DFT results

* Rb$_{2}$LiCuCl$_{4}$ in Fddd, no. 70: r²SCAN+rVV10 principal EFG component V$_{zz}$ at the Rb site -2.40 ×10²¹ V/m², η of the EFG at Rb 0.66, Rb quadrupolar coupling magnitude 7.74 MHz, highest Rb NQR frequency 4.14 MHz, principal EFG component V$_{zz}$ at the Li site -0.009 ×10²¹ V/m², η of the EFG at Li 0.25